Calculated properties

- DyPm2K3S6 (C2/m): r2SCAN+rVV10 mean atomic volume 26.5 Å³ per atom
- GaZnMgBa (R3m): DFT-r2SCAN mean atomic volume 27.9 Å³ per atom
- Ti2Mg3O7 (Cmc2_1): DFT-r2SCAN mean atomic volume 10.1 Å³ per atom
- Ni5CrSb (P4/mmm): DFT-r2SCAN mean atomic volume 12.9 Å³ per atom
- Rh5Co (P-3m1): DFT-r2SCAN mean atomic volume 13.4 Å³ per atom
- La3CuN (P4/mbm): r2SCAN+rVV10 mean atomic volume 24.6 Å³ per atom
- Ba2Sr3Au2 (C2/m): DFT-r2SCAN mean atomic volume 42.5 Å³ per atom
- Al2SrB28 (P1): DFT-r2SCAN mean atomic volume 8.1 Å³ per atom
- Ca3Sc2TaN6 (C2/m): DFT-r2SCAN mean atomic volume 12.6 Å³ per atom
- CaZrAs2O8 (I-4m2): DFT-r2SCAN mean atomic volume 12.4 Å³ per atom
- HgNaKI4 (P2_1/m): r2SCAN+rVV10 mean atomic volume 39.3 Å³ per atom
- BaAlSn3 (I4mm): DFT-r2SCAN mean atomic volume 29.7 Å³ per atom
- TaTi2Ge (P4/mmm): DFT-r2SCAN mean atomic volume 16.4 Å³ per atom
- Ti7Sn4 (R-3m): DFT-r2SCAN mean atomic volume 19.2 Å³ per atom
- IrCo (R-3m): DFT-r2SCAN mean atomic volume 12.8 Å³ per atom
- LaCrC (P4/nmm): r2SCAN+rVV10 mean atomic volume 17.6 Å³ per atom
- VCuS2 (R3m): DFT-r2SCAN mean atomic volume 15.4 Å³ per atom
- Ga11ZnZrHf3 (P4mm): DFT-r2SCAN mean atomic volume 16.7 Å³ per atom
- UCaCsI6 (P-31c): r2SCAN+U mean atomic volume 54.1 Å³ per atom
- La3AuZn3 (Imm2): DFT-r2SCAN mean atomic volume 25.4 Å³ per atom
- CuHfSi2 (P4/nmm): DFT-r2SCAN mean atomic volume 15.1 Å³ per atom
- NpCa6O8 (Fm-3m): r2SCAN+U mean atomic volume 15.1 Å³ per atom
- Zn4Cu (I4/m): DFT-r2SCAN mean atomic volume 13.3 Å³ per atom
- ScRb3Sb2 (Ibam): r2SCAN+rVV10 mean atomic volume 42.8 Å³ per atom